DFT results

formula; space group; functional; remark; formation energy per atom [eV per atom]
orthorhombic LiCeSn₂; Cmcm; DFT (PBEsol); -; -0.51
monoclinic MnFe₂Pt₈; C2/m; vdW-DF2; doubtful: it includes the strain energy of another functional's geometry; -0.09
orthorhombic ordered BaRuAs₀.₅P₀.₅; Imma; r²SCAN+SOC; -; -0.88
tetragonal Zr₈Au; I4/mmm; MACE-MPA-0 (machine-learned potential); doubtful: it relaxed to a cell whose proportions differ from the given one's by over 8%; -0.10